Simulation summary

In3Ti2Sc (Cmmm); PET-MAD-S 1.6 (machine-learned potential); heat of formation -0.30 eV/atom
Al7Mo6 (R-3m), uniaxial [0001] strain of +2%; HSE06; calculated band gap Eg 0.00 eV
Ti4MgN5 (Immm); MS-PBEl; D(E) averaged from about 0.2 eV below to about 0.2 eV above EF 0.307 states/eV per atom
Zn2Mg2CaSrGe4 (C222), uniaxial [001] strain of -1%; r2SCAN; first-shell Ca bond distance (max.) 3.528 angstrom; mean strain normal to the load axis 0.304 %
Ag3K3As2 (R-3m); WC; calculated band gap Eg 1.08 eV
GaMn2AgSe4 (I-42m); r2SCAN (remark: not the ground state); directionally averaged hole effective mass (harmonic mean) 0.257 m0; largest local magnetic moment (spin contribution) 4.424 Bohr magnetons
H8TiN2F6 (P-3m1), at 2 GPa; vdW-DF2; calculated band gap Eg 4.56 eV
Ba2SrI6 (P-62m), +1.6% uniaxial strain along [11-20], other dimensions held; HSE06; calculated band gap Eg 3.80 eV
Mg2SiS4 (P-3m1), uniaxial [11-20] strain of +1%; SCAN+rVV10; effective mass of electrons 0.33 m0
BiAg5O5 (C2/m), +1.6% biaxial strain parallel to (001), zero out-of-plane strain; BLYP; calculated band gap Eg 0.00 eV
ZnTi2N (P6_3/mmc), +2% equibiaxial strain in (0001); PBEsol+DMFT; largest long-lived d-shell local moment in the paramagnetic state 0.094 Bohr magnetons; maximum equal-time d-shell moment 1.577 Bohr magnetons; quasiparticle mass enhancement 1.177
ZrSnPtSe3Te3 (Cm), +1.6% biaxial strain in the (100) plane; rVV10; D(E) averaged from about 0.4 eV below to about 0.4 eV above EF 0.319 states/eV per atom; strain energy 3.983 meV per atom; mean in-plane stress σ∥ (positive = tensile) 1.450 GPa
TiZr3O8 (P-43m); TM (remark: doubtful); directionally averaged hole effective mass (harmonic mean) 2.334 m0
Hg4S3Se (P3m1); PBEsol; density 7.695 g/cm³; mean distance to the closest neighbouring atom 2.564 angstrom; lattice parameter a 4.207 angstrom; c lattice constant 13.76 angstrom; mean distance between the mercury site and the 4 closest atoms 2.579 angstrom
tin tetrafluoride (SnF4) (C2/c), at 2 GPa; HSE06+D3; first-shell Sn bond distance (max.) 2.103 angstrom; dilatation ΔV/V -4.691 %
NbZrSiGe (Pmmm); MACE-MPA-0 (machine-learned potential) (remark: without LO-TO splitting); maximum zone-center phonon frequency (no LO-TO splitting) 269 cm⁻¹
dihafnium sulfide (Hf2S) (P6_3/mmc), sheared by +0.75% between the [0001] and [11-20] axes; BLYP; D(E) averaged from about 0.2 eV below to about 0.2 eV above EF 0.463 states/eV per atom
LaYBiO2 (P4/mmm); PBEsol; heat of formation -2.76 eV/atom
Hf3PtSe8 (P-3m1), -3% biaxial strain in the (0001) plane; LDA; D(E) averaged from about 0.4 eV below to about 0.4 eV above EF 0.153 states/eV per atom
VCu3S3Te (R3m); PBEsol+DMFT; largest long-lived d-shell local moment in the paramagnetic state 0.006 Bohr magnetons; maximum equal-time d-shell moment 1.750 Bohr magnetons
Cd3Be2SSe4 (I-4m2); r2SCAN; volume 23.0 Å3/atom
Al2Cd2O5 (R3m); r2SCAN; heat of formation -2.18 eV/atom
Ca2LaAg2Ga7 (R-3m), on the lattice of Ca2LaAg2Al7; rVV10; calculated band gap Eg 0.00 eV
GaIn5P4Sb2 (Pmm2); BEEF-vdW; volume 28.9 Å3/atom